Calculated properties

Q: What does PBEsol give for an Ag-for-Rh substitution in HfZrMoRh (space group F-43m) (substituted fraction x = 1/8)?
A: The density of states within about 0.4 eV of the Fermi level is 0.759 states/eV per atom.

Task: estimate the AK13 result for BaCaSr2Zn2Bi4 (space group Cm).
Answer: hole mass (harmonic mean over directions) 0.252 m_e

Q: What does TASK give for BaPbZr2O6 (space group Cm)?
A: The computed widest gap near the Fermi level is 4.627 eV and the computed gap between filled and empty levels is 4.627 eV.

Q: What does HSE06 give for Sc4AlInSi4 (space group P4/m) (remark: doubtful: it includes the strain energy of another functional's geometry)?
A: The energy of mixing from Sc2AlSi2 and Sc2InSi2 in the P4/mbm structure is -2.687 meV/atom.